Computed values

Formula, Case, Theory, Remark, "Hydroxylation energy of the stoichiometric interface relative to O2 and H2 at 0 K, uncorrected [eV per OH added]"
zero-bias junction of FE Hf0.5Zr0.5O2(001) (Pca2_1) with O-terminated IrO2(100) on both sides, "8 cation planes thick, ordered alloy, rutile IrO2 strained to fit the film, abrupt single-domain model, polarization counted from cubic fluorite, with 1/2 O added and 1/2 H added for each outermost cation at its top interface, polarized toward the top interface", PBEsol on r2SCAN+rVV10 geometries, not checked against measurements; the reference film became distorted at an interface; includes any change in the interface's reconstruction, -2.31